Calculated properties

4H-germanium, +4.5% shear deformation between [11-20] and [1-100] / DFT (PBEsol) / strain-induced change in total energy: 7.025 meV atom⁻¹ / σ<sub>shear</sub>: 2.149 GPa
Cd2ZnS2Te (space group P3m1) / DFT-LDA / bulk elastic modulus: 69 GPa